DFT results

amorphous SiO2 with 4.1 OH per 100 Å² of surface, reaction O-[C3H9Si]* + Mo(NtBu)2(NMe2)2 → O-Mo(NtBu)2(NMe2)* + [C3H9Si]NMe2 (Mo(NtBu)2(NMe2)2 = bis(tert-butylimido)bis(dimethylamido)molybdenum) at a full inhibitor layer of (dimethylamino)trimethylsilane (bound by SiMe3(NMe2) + H* → SiC3H9* + C2H7N; 2.8 per nm²), less one molecule per cell,, 1.45 nm² cell by rev-vdW-DF2//r2SCAN+rVV10 (remark: not checked against measurements; an unconfirmed saddle; one patch of a glass that a learned potential made; the slab has a lower form) → transition-state energy relative to the separated reactants 1.61 eV, ETS − EIS, with the adsorbed state as initial state (IS) 2.26 eV